NiMnBaSbAs (C222_1, no. 20) was studied in SevenNet-l3i5 (machine-learned potential) (remark: doubtful: the cell and its end members may not have kept one structure), where its ΔH_mix relative to BaMnNiAs2 (I-4m2) and BaMnNiSb2 (I-4m2) equals -7.388 meV/atom.
ordered BaMnNiSb1.5As0.5 (C2, no. 5) was studied in vdW-DF-cx (remark: doubtful: it includes the strain energy of another functional's geometry), where its ΔH_mix relative to BaMnNiAs2 (I-4m2) and BaMnNiSb2 (I-4m2) equals 4.751 meV/atom.